DFT results

TaHf2C3 [P-3m1] was studied in DFT-PBEsol, where its lowest optical phonon frequency at Γ (imaginary shown as negative) equals 107.1 1/cm. Within MACE-MPA-0 (machine-learned potential), intermetallic Fe2Pt3Mn3 [P4mm] is found to have a lowest optical phonon frequency at Γ (imaginary shown as negative) of 82.94 1/cm.